Compound & Method & Remark & Minimum activation energy for surface diffusion by hopping [eV] \\
\hline
isolated H adatom on a 1T-PtSe2 monolayer & PBEsol & the same calculation in r2SCAN+rVV10 missed its lab check on barriers & 0.589 \\